formula, space group, functional, formation energy per atom [eV atom⁻¹]
V6AuGa, Pm-3, r2SCAN meta-GGA, -0.18
Mg2HgZn2Se5, C2, HSE06 hybrid DFT, -0.97
orthorhombic LaInO3, Pnma, r²SCANh, -2.82
Te2O5, P2_1, r2SCAN meta-GGA, -1.00
NaScSi2O6, C2/c, HSE06 hybrid DFT, -3.04
Hf2GaSi, P2_1/m, r2SCAN meta-GGA, -0.76
PbS2, Fd-3m, r2SCAN meta-GGA, -0.07
HfPdCu, I4mm, r2SCAN meta-GGA, -0.54
Na2MnO3, C2/m, r²SCAN+U, -1.94
NbNiAs2, Pnma, r2SCAN meta-GGA, -0.55
Hf3Ir, I-42m, r²SCAN+rVV10, -0.57
Nb3B3C, Cmcm, r²SCAN+rVV10, -0.80